Calculated properties

ZrSi$_6$C$_7$ (space group R3m) was studied in DFT (PBE), where its atomic volume equals 11 Å^3/atom.
ordered Si$_{0.5}$Ge$_{0.125}$Sn$_{0.375}$ (space group R3m) (-0.8% biaxial strain in the (0001) plane) was studied in PET-MAD-S 1.6 (machine-learned potential), where its atomic volume equals 25 Å^3/atom.